First-principles data

Crystal, Space group, Functional, Result
Cu5LaP3, "Cmcm, no. 63", r²SCAN, formation energy -0.5 eV per atom
CuRhHf4, "P4/mmm, no. 123", r²SCAN, interband ε2 (0.5 eV) 62; interband ε2 (0.75 eV) 55; interband ε2 (1 eV) 36; interband ε2 (1.25 eV) 32; interband ε2 (1.5 eV) 25; interband ε2 (2 eV) 21